Simulation summary

GGA-PBE predicts that a (110) slab of Cr<sub>2</sub>NaS<sub>4</sub> [P2/m, No. 10] (11.9 Å film) has a net spin moment of 0.71 μB/atom.